DFT results

Q: What does B3LYP-D4/C-PCM with no outer waters give for aqueous [Ge(HO2)2(OH)4]²⁻ (octahedral, singlet, ligand bound by 2 O, protonated at O ×2; ligand, in any protonation state: peroxide)?
A: The shortest bond length from Ge to the ligand's O is 1.988 Å, the longest bond length from Ge to the ligand's O is 2.012 Å, the shortest bond length from Ge to hydroxide is 1.871 Å and the longest bond length from Ge to hydroxide is 1.918 Å.